Compound & Symmetry & System & Method & Remark & Result \\
\hline
TiSi2 & P3212 & Pb substituting for Si, 1 in 18 & SOGGA & - & D(E) averaged from about 0.4 eV below to about 0.4 eV above EF 0.432 states/eV per atom \\
Al1 Mn1 Nb6 & Pm3̄, No. 200 & - & SOGGA & - & D(E) averaged from about 0.4 eV below to about 0.4 eV above EF 0.759 states/eV per atom \\
Sc4AgAl3 & Pmmm & - & mBEEF & - & D(E) averaged from about 0.4 eV below to about 0.4 eV above EF 0.600 states/eV per atom \\
MoAl5 & P6322 & Nb substituting for Al (site 2 of 3), 1 in 40 & HSE & - & D(E) averaged from about 0.4 eV below to about 0.4 eV above EF 0.189 states/eV per atom \\
Nb3Mo4 & R3m & neutral Nb vacancy (site 2 of 3), 28-atom cell & r²SCAN & - & D(E) averaged from about 0.4 eV below to about 0.4 eV above EF 0.670 states/eV per atom \\
As1 Ga2 In2 N3 & P3m1, No. 156 & - & HSEsol & - & D(E) averaged from about 0.4 eV below to about 0.4 eV above EF 0.053 states/eV per atom \\
Al1 Hf1 O6 Sr2 & Fm3̄m, No. 225 & neutral aluminum vacancy, 40-site supercell & r²SCAN-L & - & D(E) averaged from about 0.4 eV below to about 0.4 eV above EF 0.643 states/eV per atom \\
Cu4 Pt3 & R3, No. 146 & - & r²SCAN & - & D(E) averaged from about 0.4 eV below to about 0.4 eV above EF 0.649 states/eV per atom \\
TiPtS4 & I41md & - & HSEsol & - & D(E) averaged from about 0.4 eV below to about 0.4 eV above EF 0.164 states/eV per atom \\
Sn1 Ta2 V3 & P6₃/mmc, No. 194 & gallium substitutional on tin, x_Ga = 16.7% & GGA-PBEsol & - & D(E) averaged from about 0.4 eV below to about 0.4 eV above EF 1.088 states/eV per atom \\
Cu3 Pt5 & P1, No. 1 & neutral platinum vacancy (site 1 of 5), 24-site supercell & r²SCAN & - & D(E) averaged from about 0.4 eV below to about 0.4 eV above EF 0.864 states/eV per atom \\
Zr3Pt2AuAl3 & P31m & Pd substituting for Pt, 1 in 6 & DFT-LDA & - & D(E) averaged from about 0.4 eV below to about 0.4 eV above EF 0.552 states/eV per atom \\
Au1 Si1 Y1 & P6₃mc, No. 186 & neutral gold vacancy, 24-site supercell & GGA-PBEsol & - & D(E) averaged from about 0.4 eV below to about 0.4 eV above EF 0.383 states/eV per atom \\
Ca3TaNb3N8 & R-3m & P substituting for N (3-fold site), 6.25% P & r²SCAN+SOC & - & D(E) averaged from about 0.4 eV below to about 0.4 eV above EF 0.259 states/eV per atom \\
Al3 Fe4 V1 & P4/mmm, No. 123 & - & optB86b-vdW & - & D(E) averaged from about 0.4 eV below to about 0.4 eV above EF 0.824 states/eV per atom; largest local spin magnetic moment μ_spin 0.673 μ_B \\
CsCl-type CoSi & Pm3̄m, No. 221 & - & GGA-PBEsol & - & D(E) averaged from about 0.4 eV below to about 0.4 eV above EF 0.697 states/eV per atom; near-EF spin polarization -34.82 %; largest local spin magnetic moment μ_spin 0.476 μ_B \\
Zr4IrPt & P4/mcc & - & vdW-DF-C09 & doubtful: the average over energy may be far from the value at the Fermi level itself, and can even change the other way & D(E) averaged from about 0.4 eV below to about 0.4 eV above EF 1.182 states/eV per atom \\
In5 Sn3 & P4/mmm, No. 123 & - & r²SCAN+SOC & - & D(E) averaged from about 0.4 eV below to about 0.4 eV above EF 0.448 states/eV per atom \\
CaLaPd2As2 & P-3m1 & neutral Pd vacancy, 24-atom cell & rMS-RPBEl & - & D(E) averaged from about 0.4 eV below to about 0.4 eV above EF 0.342 states/eV per atom \\
Sc2Pd5Al & Pbam & La substituting for Sc, 1 in 8 & r²SCAN+SOC & - & D(E) averaged from about 0.4 eV below to about 0.4 eV above EF 0.482 states/eV per atom \\
Pd2 Sn1 & Pnma, No. 62 & platinum substitutional on tin, 1 in every 8 substituted & GGA-PBEsol & doubtful: the average over energy may be far from the value at the Fermi level itself, and can even change the other way & D(E) averaged from about 0.4 eV below to about 0.4 eV above EF 0.380 states/eV per atom \\
LaAuIn5 & P4/mmm & Pb substituting for In (12-fold site), 1 in 20 & r²SCAN+rVV10 & - & D(E) averaged from about 0.4 eV below to about 0.4 eV above EF 0.422 states/eV per atom \\
As4 Cd2 Ge1 Pb1 & Fmm2, No. 42 & - & DFT-LDA & - & D(E) averaged from about 0.4 eV below to about 0.4 eV above EF 0.257 states/eV per atom \\
Bi1 In2 Mg1 & P4/mmm, No. 123 & germanium substitutional on indium, 1 in every 16 substituted & DFT-LDA & doubtful & D(E) averaged from about 0.4 eV below to about 0.4 eV above EF 0.426 states/eV per atom \\
Sb3 Sn1 & Pmm2, No. 25 & neutral interstitial hydrogen atom, 32-site supercell & r²SCAN+SOC & - & D(E) averaged from about 0.4 eV below to about 0.4 eV above EF 0.376 states/eV per atom \\
beta-MnSe & - & - & DFT-LDA & - & D(E) averaged from about 0.4 eV below to about 0.4 eV above EF 0.598 states/eV per atom; near-EF spin polarization -55.88 %; largest local spin magnetic moment μ_spin 4.187 μ_B \\
Bi1 Ga3 Pt4 Sr2 & C222, No. 21 & - & r²SCAN+SOC & - & D(E) averaged from about 0.4 eV below to about 0.4 eV above EF 0.419 states/eV per atom \\
H3 Tm1 & P6₃/mmc, No. 194 & - & HISS & - & D(E) averaged from about 0.4 eV below to about 0.4 eV above EF 0.008 states/eV per atom; largest local spin magnetic moment μ_spin 1.953 μ_B \\
Al1 Ca2 Ga4 Zn3 & P4̄m2, No. 115 & neutral calcium vacancy, 40-site supercell & r²SCAN+SOC & - & D(E) averaged from about 0.4 eV below to about 0.4 eV above EF 0.280 states/eV per atom \\
Nb3 S8 W1 & Cm, No. 8 & tantalum substitutional on niobium (site 3 of 3), 1 in every 12 substituted & HSEsol & - & D(E) averaged from about 0.4 eV below to about 0.4 eV above EF 0.448 states/eV per atom \\
N5 Ta1 Ti2 W2 & P3m1, No. 156 & neutral tantalum-on-tungsten antisite (site 2 of 2), 40-site supercell & GGA-PBEsol & - & D(E) averaged from about 0.4 eV below to about 0.4 eV above EF 0.410 states/eV per atom \\
Ga1 Mg1 Pt2 & I4/mmm, No. 139 & neutral magnesium vacancy, 32-site supercell & GGA-PBEsol & - & D(E) averaged from about 0.4 eV below to about 0.4 eV above EF 0.225 states/eV per atom \\